low quartz (SiO₂), F-N pair (Fᵢ–N_O), charge -1, spin 1/2, about C1 symmetry, nucleus: O with 2 Si at 1.61 Å, 3.35 Å from the atom with the most spin; r²SCAN on HSE06 geometries (remark: in a test radical the isotropic part was over 25% off the all-electron value); ¹⁷O hyperfine coupling (A_xx + A_yy + A_zz)/3 -2.90 MHz; A_dip(¹⁷O) (A∥ = A_iso + 2A_dip) -0.85 MHz
monoclinic HfO₂, substitutional Mn impurity at the Hf site, charge +2, spin 5/2, about C1 symmetry, nucleus: O with 1 Mn at 2.01 Å and 3 Hf at 2.21 to 2.58 Å, 2.01 Å from the atom with the most spin; r²SCAN on HSE06 geometries (remark: in a test radical the isotropic part was over 25% off the all-electron value); ¹⁷O hyperfine coupling (A_xx + A_yy + A_zz)/3 -4.68 MHz; A_dip(¹⁷O) (A∥ = A_iso + 2A_dip) -3.55 MHz
monoclinic ZrO₂ [P2₁/c], substitutional As impurity at the Zr site, charge 0, spin 1/2, about C1 symmetry, nucleus: O with 1 As at 2.15 Å and 3 Zr at 2.18 to 2.33 Å, 2.15 Å from the atom with the most spin; hybrid DFT (HSE06) (remark: this charge is never the stable one); ¹⁷O hyperfine coupling (A_xx + A_yy + A_zz)/3 -59.4 MHz; A_dip(¹⁷O) (A∥ = A_iso + 2A_dip) -28.2 MHz; nuclear quadrupole coupling constant of ¹⁷O -3.92 MHz; η_EFG 0.07; Voronoi spin population of the atom 0.176 electrons; site-projected net spin of s character (PAW sphere) 0.008 electrons
α-Al₂O₃, H-Cl pair (Hᵢ–Cl_O), charge +1, spin 1/2, about C1 symmetry, nucleus: O with 4 Al at 1.87 to 1.99 Å and 1 H at 2.00 Å, 2.0 Å from the atom with the most spin; r²SCAN on HSE06 geometries (remark: this charge is never the stable one; in a test radical the isotropic part was over 25% off the all-electron value); ¹⁷O hyperfine coupling (A_xx + A_yy + A_zz)/3 -42.2 MHz; A_dip(¹⁷O) (A∥ = A_iso + 2A_dip) -10.9 MHz